Crystal; Case; Method; Remark; Result
O vacancy near the amorphous SiO2/β-Ga2O3(-201) interface; 6.1 Å into the β-Ga2O3 from interface 1, total charge 0, reaction: the O vacancy + H2 → 2 H on its cations; r2SCAN meta-GGA; "one path at one site in one model; the H2 is bound to the site; the start is hardly a minimum; not checked against measurements"; initial-state energy, EIS, with the lone neutral site and H2 in the gas phase as the energy zero 2.21 eV
O vacancy near the SiO2/Si0.5Ge0.5(001) interface, with Si0.5Ge0.5 strained to Si; 2.0 Å into the amorphous SiO2 from interface 1, total charge 0, reaction: Si-Si + H2 → Si-H + H-Si; HISS; "one path at one site in one model; may include a change elsewhere in the stack; not checked against measurements"; "initial-state energy, EIS, with the lone neutral site and H2 in the gas phase as the energy zero 0.23 eV; transition-state energy relative to the isolated neutral site and gas-phase H2 2.15 eV; final-state energy on the reaction path, measured from the unreacted neutral site and isolated H2 -0.62 eV"